Simulation summary

Y₂MgFe₂ (Cmmm, no. 65) was studied in r²SCAN+SOC, where its magnetocrystalline anisotropy energy per unit volume equals 0.10 MJ/m³, its E_MCA equals 0.035 meV per magnetic atom, its anisotropy field B_a equals 0.60 T, its hardness parameter κ equals 0.84 and its BH_max limit equals 36 kJ/m³.